DFT results

[LDA] AsOF (space group P21) (remark: doubtful: it relaxed to a cell whose proportions differ from the given one's by over 8%; without LO-TO splitting): highest phonon wavenumber at q = 0 (without LO–TO splitting) = 697 cm⁻¹
[r2SCAN+D3(BJ)] trigonal Hf2TiSe3Te3 (space group P3m1) (remark: without LO-TO splitting): highest phonon wavenumber at q = 0 (without LO–TO splitting) = 271 cm⁻¹
[LDA] trigonal HgGeS (space group P3m1), -2.4% equibiaxial strain in (0001) (remark: without LO-TO splitting): highest phonon wavenumber at q = 0 (without LO–TO splitting) = 382 cm⁻¹
[PBEsol] monoclinic HgZnS2 (space group Cm) (remark: without LO-TO splitting): highest phonon wavenumber at q = 0 (without LO–TO splitting) = 321 cm⁻¹
[HSE06] GaAl2As2Sb (space group P3m1) (remark: without LO-TO splitting): highest phonon wavenumber at q = 0 (without LO–TO splitting) = 374 cm⁻¹
[PET-OMat-S (machine-learned potential)] KNa2Au3SbP (space group R3m), +0.8% biaxial strain in the (0001) plane (remark: without LO-TO splitting): highest phonon wavenumber at q = 0 (without LO–TO splitting) = 319 cm⁻¹
[PET-OMAD-S (machine-learned potential)] rhombohedral In4PSb3 (space group R3m), -3% equibiaxial strain in (0001) (remark: without LO-TO splitting): highest phonon wavenumber at q = 0 (without LO–TO splitting) = 298 cm⁻¹
[HSE06] tetragonal Ni5InTe (space group P4/mmm) (remark: without LO-TO splitting): highest phonon wavenumber at q = 0 (without LO–TO splitting) = 251 cm⁻¹
[r2SCAN] AgTlSiSe4 (space group I-4) (remark: without LO-TO splitting): highest phonon wavenumber at q = 0 (without LO–TO splitting) = 404 cm⁻¹
[PET-OMAD-S (machine-learned potential)] tetragonal AgCuHgSnTe4 (space group I-4), at 6 GPa (remark: without LO-TO splitting): highest phonon wavenumber at q = 0 (without LO–TO splitting) = 227 cm⁻¹
[SevenNet-l3i5 (machine-learned potential)] Cu2ZnSiO4 (space group I-4) (remark: without LO-TO splitting): highest phonon wavenumber at q = 0 (without LO–TO splitting) = 799 cm⁻¹
[MACE-MPA-0 (machine-learned potential)] cubic Mg4Au4Al3Ga (space group P-43m) (remark: without LO-TO splitting): highest phonon wavenumber at q = 0 (without LO–TO splitting) = 262 cm⁻¹
[PBEsol] tetragonal VMo3Cu4Al4 (space group I4mm) (remark: without LO-TO splitting): highest phonon wavenumber at q = 0 (without LO–TO splitting) = 320 cm⁻¹
[PBEsol] orthorhombic Sc2Ni2Zn (space group Immm) (remark: without LO-TO splitting): highest phonon wavenumber at q = 0 (without LO–TO splitting) = 280 cm⁻¹
[PBEsol] B20 RuGe (space group P213), -1% uniaxial strain along [001] (remark: without LO-TO splitting): highest phonon wavenumber at q = 0 (without LO–TO splitting) = 302 cm⁻¹
[r2SCAN] hexagonal Ga2Sb (space group P63/mmc), -1.2% strain applied along the [0001] axis (remark: without LO-TO splitting): highest phonon wavenumber at q = 0 (without LO–TO splitting) = 125 cm⁻¹
[r2SCAN] tetragonal CsNaHgSe2 (space group I-4m2), lattice fixed to that of CsNaHgTe2 (remark: without LO-TO splitting): highest phonon wavenumber at q = 0 (without LO–TO splitting) = 201 cm⁻¹
[EAM (force field)] trigonal CoNiCuAl2 (space group P3m1) (remark: without LO-TO splitting): highest phonon wavenumber at q = 0 (without LO–TO splitting) = 330 cm⁻¹
[LDA] cubic HgSn (space group Pm-3m) (remark: without LO-TO splitting): highest phonon wavenumber at q = 0 (without LO–TO splitting) = 76 cm⁻¹
[r2SCAN+D3(BJ)] trigonal ZrSnPtS6 (space group P3m1) (remark: without LO-TO splitting): highest phonon wavenumber at q = 0 (without LO–TO splitting) = 368 cm⁻¹
[WC] tetragonal BaMgRh2N2 (space group P4/mmm) (remark: without LO-TO splitting): highest phonon wavenumber at q = 0 (without LO–TO splitting) = 852 cm⁻¹
[PET-OMat-S (machine-learned potential)] Ti6AlSi (space group P-6m2) (remark: without LO-TO splitting): highest phonon wavenumber at q = 0 (without LO–TO splitting) = 355 cm⁻¹
[PBEsol] triclinic Pb2HfZrO6 (space group P1) (remark: without LO-TO splitting): highest phonon wavenumber at q = 0 (without LO–TO splitting) = 772 cm⁻¹
[PET-OMat-S (machine-learned potential)] Ta4GeSi (space group I422) (remark: without LO-TO splitting): highest phonon wavenumber at q = 0 (without LO–TO splitting) = 381 cm⁻¹